Formula & Symmetry & Theory & Formation energy per atom [eV per atom] \\
\hline
strontium hydroxide chloride (Sr(OH)Cl) & P6$_3$mc & r2SCAN meta-GGA & -2.35 \\
PbVS2 & P63/mmc & r2SCAN meta-GGA & -0.88 \\